Calculated properties

[transition-state theory on ωB97M(2)//PBE0-D3(BJ)] gas-phase reaction PH2(NCO) → PH + HNCO (remark: not checked against measurements; the products need a change of spin): log10 of the high-pressure-limit rate constant in s⁻¹ at 200 °C = -16.6, log10 of the high-pressure-limit rate constant in s⁻¹ at 300 °C = -11.3, log10 of the high-pressure-limit rate constant in s⁻¹ at 400 °C = -7.5
[transition-state theory on PBE0-D3(BJ)] gas-phase reaction BH2Me → BH + CH4 (remark: not checked against measurements): log10 of the high-pressure-limit rate constant in s⁻¹ at 200 °C = -29.9, log10 of the high-pressure-limit rate constant in s⁻¹ at 300 °C = -22.3, log10 of the high-pressure-limit rate constant in s⁻¹ at 400 °C = -17.0
[transition-state theory on ωB97M-V//PBE0-D3(BJ)] gas-phase reaction BiH2(NiPr2) → BiH2(NHiPr) + propene (remark: not checked against measurements): log10 of the high-pressure-limit rate constant in s⁻¹ at 200 °C = -14.6, log10 of the high-pressure-limit rate constant in s⁻¹ at 300 °C = -9.6, log10 of the high-pressure-limit rate constant in s⁻¹ at 400 °C = -6.1
[transition-state theory on CCSD(T)//PBE0-D3(BJ)] gas-phase reaction ZnH(OiPr) → ZnH2 + Me2CO (remark: not checked against measurements): log10 of the high-pressure-limit rate constant in s⁻¹ at 200 °C = -1.6, log10 of the high-pressure-limit rate constant in s⁻¹ at 300 °C = 1.0, log10 of the high-pressure-limit rate constant in s⁻¹ at 400 °C = 2.9
[transition-state theory on r²SCAN-D4//PBE0-D3(BJ)] the gas-phase reaction SnH3(nPr) → SnH4 + propene (remark: not checked against measurements): log10 of the high-pressure-limit rate constant in s⁻¹ at 200 °C = -20.9, log10 of the high-pressure-limit rate constant in s⁻¹ at 300 °C = -14.9, log10 of the high-pressure-limit rate constant in s⁻¹ at 400 °C = -10.6
[transition-state theory on r²SCAN-D4//PBE0-D3(BJ)] gas-phase reaction Nb(OEt)5 → Nb(OH)(OEt)4 + C2H4 (remark: not checked against measurements): log10 of the high-pressure-limit rate constant in s⁻¹ at 200 °C = -13.3, log10 of the high-pressure-limit rate constant in s⁻¹ at 300 °C = -8.5, log10 of the high-pressure-limit rate constant in s⁻¹ at 400 °C = -5.1
[transition-state theory on r²SCAN-D4//ωB97M-V] gas-phase reaction Zr(iPr)4 → ZrH(iPr)3 + propene (remark: not checked against measurements; the saddle lies below the separated products): log10 of the high-pressure-limit rate constant in s⁻¹ at 200 °C = 0.4, log10 of the high-pressure-limit rate constant in s⁻¹ at 300 °C = 2.5, log10 of the high-pressure-limit rate constant in s⁻¹ at 400 °C = 4.0
[transition-state theory on r²SCAN-D4//PBE0-D3(BJ)] gas-phase reaction BiH2(OEt) → BiH + EtOH (remark: not checked against measurements; the products need a change of spin): log10 of the high-pressure-limit rate constant in s⁻¹ at 200 °C = -2.2, log10 of the high-pressure-limit rate constant in s⁻¹ at 300 °C = 0.6, log10 of the high-pressure-limit rate constant in s⁻¹ at 400 °C = 2.5
[transition-state theory on ωB97M(2)//PBE0-D3(BJ)] gas-phase reaction SnMe3(NEtMe) → SnHMe3 + MeN=CHMe (remark: not checked against measurements): log10 of the high-pressure-limit rate constant in s⁻¹ at 200 °C = -14.5, log10 of the high-pressure-limit rate constant in s⁻¹ at 300 °C = -9.6, log10 of the high-pressure-limit rate constant in s⁻¹ at 400 °C = -6.1
[transition-state theory on r²SCAN-D4//PBE0-D3(BJ)] the gas-phase reaction P(NiPr2)3 → PH(NiPr2)2 + iPrN=CMe2 (remark: not checked against measurements): log10 of the high-pressure-limit rate constant in s⁻¹ at 200 °C = -18.6, log10 of the high-pressure-limit rate constant in s⁻¹ at 300 °C = -12.9, log10 of the high-pressure-limit rate constant in s⁻¹ at 400 °C = -8.9
[transition-state theory on r²SCAN-D4//PBE0-D3(BJ)] gas-phase reaction Si(nBu)(OMe)3 → SiH(OMe)3 + C4H8, C4H8: 1-butene (remark: not checked against measurements): log10 of the high-pressure-limit rate constant in s⁻¹ at 200 °C = -21.3, log10 of the high-pressure-limit rate constant in s⁻¹ at 300 °C = -15.3, log10 of the high-pressure-limit rate constant in s⁻¹ at 400 °C = -11.1
[transition-state theory on CCSD(T)//PBE0-D3(BJ)] the gas-phase reaction Be(OEt)2 → BeH(OEt) + MeCHO (remark: not checked against measurements; the saddle lies below the separated products): log10 of the high-pressure-limit rate constant in s⁻¹ at 200 °C = -8.2, log10 of the high-pressure-limit rate constant in s⁻¹ at 300 °C = -4.4, log10 of the high-pressure-limit rate constant in s⁻¹ at 400 °C = -1.7
[transition-state theory on CCSD(T)//PBE0-D3(BJ)] gas-phase reaction Sn(tBu)(NMe2)3 → SnH(tBu)(NMe2)2 + MeN=CH2 (remark: not checked against measurements): log10 of the high-pressure-limit rate constant in s⁻¹ at 200 °C = -12.9, log10 of the high-pressure-limit rate constant in s⁻¹ at 300 °C = -8.3, log10 of the high-pressure-limit rate constant in s⁻¹ at 400 °C = -5.1
[transition-state theory on CCSD(T)//PBE0-D3(BJ)] gas-phase reaction AlH2Ph → AlH + C6H6 (remark: not checked against measurements): log10 of the high-pressure-limit rate constant in s⁻¹ at 200 °C = -19.2, log10 of the high-pressure-limit rate constant in s⁻¹ at 300 °C = -13.4, log10 of the high-pressure-limit rate constant in s⁻¹ at 400 °C = -9.4
[transition-state theory on ωB97M-V//PBE0-D3(BJ)] gas-phase reaction AsH2(CF3) → AsH + CHF3 (remark: not checked against measurements; the products need a change of spin): log10 of the high-pressure-limit rate constant in s⁻¹ at 200 °C = -14.2, log10 of the high-pressure-limit rate constant in s⁻¹ at 300 °C = -9.3, log10 of the high-pressure-limit rate constant in s⁻¹ at 400 °C = -5.9
[transition-state theory on r²SCAN-D4//PBE0-D3(BJ)] the gas-phase reaction BiH2Ph → BiH + C6H6 (remark: not checked against measurements; the products need a change of spin): log10 of the high-pressure-limit rate constant in s⁻¹ at 200 °C = 1.0, log10 of the high-pressure-limit rate constant in s⁻¹ at 300 °C = 3.1, log10 of the high-pressure-limit rate constant in s⁻¹ at 400 °C = 4.6
[transition-state theory on ωB97M(2)//PBE0-D3(BJ)] gas-phase reaction SbH2(OEt) → SbH2(OH) + C2H4 (remark: not checked against measurements): log10 of the high-pressure-limit rate constant in s⁻¹ at 200 °C = -15.2, log10 of the high-pressure-limit rate constant in s⁻¹ at 300 °C = -10.1, log10 of the high-pressure-limit rate constant in s⁻¹ at 400 °C = -6.5
[transition-state theory on CCSD(T)//PBE0-D3(BJ)] gas-phase reaction Hf(NiPr2)(OMe)3 → Hf(NHiPr)(OMe)3 + propene (remark: not checked against measurements): log10 of the high-pressure-limit rate constant in s⁻¹ at 200 °C = -18.1, log10 of the high-pressure-limit rate constant in s⁻¹ at 300 °C = -12.6, log10 of the high-pressure-limit rate constant in s⁻¹ at 400 °C = -8.8
[transition-state theory on ωB97M-V//PBE0-D3(BJ)] gas-phase reaction W(NEtMe)5 → WH(NEtMe)4 + MeN=CHMe (remark: not checked against measurements): log10 of the high-pressure-limit rate constant in s⁻¹ at 200 °C = 0.1, log10 of the high-pressure-limit rate constant in s⁻¹ at 300 °C = 2.4, log10 of the high-pressure-limit rate constant in s⁻¹ at 400 °C = 4.0
[transition-state theory on ωB97M-V//PBE0-D3(BJ)] gas-phase reaction ZnMe(nPr) → ZnHMe + propene (remark: not checked against measurements): log10 of the high-pressure-limit rate constant in s⁻¹ at 200 °C = -7.5, log10 of the high-pressure-limit rate constant in s⁻¹ at 300 °C = -3.9, log10 of the high-pressure-limit rate constant in s⁻¹ at 400 °C = -1.3
[transition-state theory on r²SCAN-D4//PBE0-D3(BJ)] gas-phase reaction AsH2(vinyl) → AsH + C2H4 (remark: not checked against measurements; the products need a change of spin): log10 of the high-pressure-limit rate constant in s⁻¹ at 200 °C = -3.6, log10 of the high-pressure-limit rate constant in s⁻¹ at 300 °C = -0.6, log10 of the high-pressure-limit rate constant in s⁻¹ at 400 °C = 1.5
[transition-state theory on ωB97M(2)//PBE0-D3(BJ)] gas-phase reaction SiEt4 → SiHEt3 + C2H4 (remark: not checked against measurements): log10 of the high-pressure-limit rate constant in s⁻¹ at 200 °C = -27.1, log10 of the high-pressure-limit rate constant in s⁻¹ at 300 °C = -20.0, log10 of the high-pressure-limit rate constant in s⁻¹ at 400 °C = -14.9
[transition-state theory on r²SCAN-D4//PBE0-D3(BJ)] gas-phase reaction Hf(MeCp)(OtBu)3 → Hf(MeCp)(OH)(OtBu)2 + Me2C=CH2 (remark: not checked against measurements): log10 of the high-pressure-limit rate constant in s⁻¹ at 200 °C = -12.1, log10 of the high-pressure-limit rate constant in s⁻¹ at 300 °C = -7.7, log10 of the high-pressure-limit rate constant in s⁻¹ at 400 °C = -4.5
[transition-state theory on ωB97M-V//PBE0-D3(BJ)] gas-phase reaction BEtCl2 → BHCl2 + C2H4 (remark: not checked against measurements): log10 of the high-pressure-limit rate constant in s⁻¹ at 200 °C = -7.7, log10 of the high-pressure-limit rate constant in s⁻¹ at 300 °C = -4.1, log10 of the high-pressure-limit rate constant in s⁻¹ at 400 °C = -1.6